r2SCAN meta-GGA gives O on N's site next to a vacancy of Ga in wurtzite GaN in P63mc (charge -2) a Bader charge of Ga (mean over 3 atoms 2.4 Å from the defect's centre) of 1.68 e, a Bader charge of N (mean over 3 atoms 2.7 Å from the defect's centre) of -1.58 e, a Bader charge of Ga (mean over 3 atoms 3.3 Å from the defect's centre) of 1.61 e, a Bader charge of N (mean over 2 atoms 3.7 Å from the defect's centre) of -1.62 e, a Bader charge of Ga (mean over 2 atoms 3.8 Å from the defect's centre) of 1.61 e and a Bader charge of N (mean over 2 atoms 3.9 Å from the defect's centre) of -1.62 e.